Mo-site Zn in free-standing 2H-MoTe2 single layer by rev-vdW-DF2 (remark: such values missed their lab check) -> transition level above valence band (-1/-2) 1.30 eV, transition level below conduction band (-1/-2) -0.19 eV, transition level relative to the vacuum level (-1/-2) -3.78 eV
monoclinic HfO2 (P21/c), Sr on Hf's site, net spin 2 μB at charge +2 and 1 μB at charge +1, in a metastable form at charge +2 by DD-r2SCAN (remark: the host itself traps this carrier about as well) -> transition level above valence band (+2/+1) 0.75 eV, transition level below conduction band (+2/+1) 5.84 eV